When N on O's site near the interface of amorphous SiO2 on amorphous InGaZnO4 (model 2) (3.5 Å into the amorphous InGaZnO4 from interface 1) is calculated with TASK (remark: one site in one model; shallow levels aren't counted), the equilibrium charge state for E_F = E_VBM of a-InGaZnO4 is 1 e and the q(E_F = E_CBM), a-InGaZnO4 is -1 e.